[DFT-r2SCAN] Zn5Ga6Al (C2/m, monoclinic): permittivity at 633 nm (ε1) = -17, permittivity at 633 nm (ε2) = 27
[DFT-r2SCAN] Ca2Pd6Bi (C2/m): permittivity at 633 nm (ε1) = -5.8, permittivity at 633 nm (ε2) = 14
[DFT-r2SCAN] Rh3PdSi2 (Pmc21, orthorhombic): permittivity at 633 nm (ε1) = 0.67, permittivity at 633 nm (ε2) = 19
[DFT-r2SCAN] ZrTaAs (I4/mmm): permittivity at 633 nm (ε1) = 4.7, permittivity at 633 nm (ε2) = 22
[DFT-r2SCAN] Hf2MoB6 (P6/mmm): permittivity at 633 nm (ε1) = -2.4, permittivity at 633 nm (ε2) = 14
[DFT-r2SCAN] MgRhPtAl (F-43m, cubic): permittivity at 633 nm (ε1) = -3.8, permittivity at 633 nm (ε2) = 16
[DFT-r2SCAN] Zr3Cu3Al2 (P-62m, hexagonal): permittivity at 633 nm (ε1) = 5.5, permittivity at 633 nm (ε2) = 21
[DFT-r2SCAN] Rh4Ir (I4/m, tetragonal): permittivity at 633 nm (ε1) = -36, permittivity at 633 nm (ε2) = 36
[DFT-r2SCAN] Ca2RuGe2 (C2/m, monoclinic): permittivity at 633 nm (ε1) = 2.8, permittivity at 633 nm (ε2) = 13
[DFT-r2SCAN] Mn2P (P4/nmm, tetragonal): permittivity at 633 nm (ε1) = 8.5, permittivity at 633 nm (ε2) = 24
[DFT-r2SCAN] Y2NbIr4Ga3 (P-4m2, tetragonal): permittivity at 633 nm (ε1) = 5.5, permittivity at 633 nm (ε2) = 18
[DFT-r2SCAN] HfNbGaC (P-3m1, trigonal): permittivity at 633 nm (ε1) = 7.1, permittivity at 633 nm (ε2) = 19
[r²SCAN+rVV10] Y4GeSbSe2 (P2/m, monoclinic): permittivity at 633 nm (ε1) = 7.0, permittivity at 633 nm (ε2) = 9.4
[DFT-r2SCAN] BaY5Zn6 (Cmmm, orthorhombic): permittivity at 633 nm (ε1) = -0.19, permittivity at 633 nm (ε2) = 18
[DFT-r2SCAN] SrPd3Ga9 (C2/m, monoclinic): permittivity at 633 nm (ε1) = -13, permittivity at 633 nm (ε2) = 29
[DFT-r2SCAN] Na2Au2Zn (Immm): permittivity at 633 nm (ε1) = -14, permittivity at 633 nm (ε2) = 7.0
[r²SCAN+rVV10] KLiSe2 (I-42d, tetragonal): permittivity at 633 nm (ε1) = 0.20, permittivity at 633 nm (ε2) = 0.36
[DFT-r2SCAN] Mn2TiGa (Fm-3m, cubic): permittivity at 633 nm (ε1) = -2.8, permittivity at 633 nm (ε2) = 17
[r²SCAN+rVV10] Zr2TaSe6 (C2/m): permittivity at 633 nm (ε1) = 3.1, permittivity at 633 nm (ε2) = 16
[DFT-r2SCAN] Sr5ZnGa4 (P4/mmm, tetragonal): permittivity at 633 nm (ε1) = -8.6, permittivity at 633 nm (ε2) = 11
[DFT-r2SCAN] V4Ru5Si (P4/mmm, tetragonal): permittivity at 633 nm (ε1) = 12, permittivity at 633 nm (ε2) = 32
[DFT-r2SCAN] BaAg5Ga2 (Immm): permittivity at 633 nm (ε1) = -14, permittivity at 633 nm (ε2) = 14
[DFT-r2SCAN] Sc5Ni3 (P63/mcm, hexagonal): permittivity at 633 nm (ε1) = 2.3, permittivity at 633 nm (ε2) = 17
[DFT-r2SCAN] Zr2CoAg (P4/mmm, tetragonal): permittivity at 633 nm (ε1) = -1.8, permittivity at 633 nm (ε2) = 15